Computed values

At the the Boltzmann equation for a metal (on r2SCAN's electron-phonon coupling, with PBEsol's spin-orbit correction) level, Sn4P3 (R-3m, no. 166) shows an electronic mean free path ℓ at room temperature from r²SCAN, with any spin–orbit coupling correction included of 9.2 nm, a resistivity due to electron-phonon scattering at room temperature of 24.11 μΩ cm, a 300 K resistivity of 8-nm-wide square nanowires from r2SCAN, corrected for spin-orbit interaction where applicable of 37.2 μΩ cm, a r2SCAN Drude scattering time τ of electrons at room temperature, including any SOC correction of 9.3 fs, a maximum-to-minimum directional resistivity ratio from r2SCAN with any spin-orbit coupling correction of 2.00 and a phonon-limited resistivity at room temperature along the most conductive direction (r2SCAN, with any spin-orbit correction) of 20.10 μΩ cm.
At the the Boltzmann equation for a metal (on r2SCAN's electron-phonon coupling, with PBEsol's spin-orbit correction) level, PtSi2 (Pnnm, no. 58) shows an electronic mean free path ℓ at room temperature from r²SCAN, with any spin–orbit coupling correction included of 7.7 nm, a resistivity due to electron-phonon scattering at room temperature of 29.40 μΩ cm, a 300 K resistivity of 8-nm-wide square nanowires from r2SCAN, corrected for spin-orbit interaction where applicable of 29.1 μΩ cm, a r2SCAN Drude scattering time τ of electrons at room temperature, including any SOC correction of 11.6 fs, a maximum-to-minimum directional resistivity ratio from r2SCAN with any spin-orbit coupling correction of 2.90 and a phonon-limited resistivity at room temperature along the most conductive direction (r2SCAN, with any spin-orbit correction) of 18.01 μΩ cm.
At the phonons alone in r2SCAN, at 300 K level, Cu3Si (P6_3/mmc, no. 194) shows an electronic mean free path ℓ at room temperature from r²SCAN, with any spin–orbit coupling correction included of 15.0 nm and a ρph(300 K) from r2SCAN with any SOC correction of 6.08 μΩ cm.
According to the Boltzmann equation for a metal (on r2SCAN's electron-phonon coupling, with PBEsol's spin-orbit correction), Hf2ZrGaN (Cmcm, no. 63) has an electronic mean free path ℓ at room temperature from r²SCAN, with any spin–orbit coupling correction included of 4.9 nm, a resistivity due to electron-phonon scattering at room temperature of 30.81 μΩ cm, a 300 K resistivity of 8-nm-wide square nanowires from r2SCAN, corrected for spin-orbit interaction where applicable of 21.2 μΩ cm, a r2SCAN Drude scattering time τ of electrons at room temperature, including any SOC correction of 9.7 fs, a maximum-to-minimum directional resistivity ratio from r2SCAN with any spin-orbit coupling correction of 5.75 and a phonon-limited resistivity at room temperature along the most conductive direction (r2SCAN, with any spin-orbit correction) of 15.57 μΩ cm.